{"formula": "C", "sg": "Fd-3m", "case": "N on C's site next to Si on C's site, charge 0, spin 1/2, about Cs symmetry, nucleus: C with 4 C at 1.49 to 1.55 Å, 1.49 Å from the atom with the most spin", "xc": "hybrid DFT (HSE06)", "smallest-magnitude principal component of the carbon-13 HFC tensor [MHz]": -16.7, "intermediate-magnitude principal value of the ¹³C hyperfine tensor [MHz]": -18.6, "¹³C hyperfine tensor eigenvalue with the largest absolute value [MHz]": -19.7, "core polarisation term of the ¹³C isotropic HFCC [MHz]": 3.29}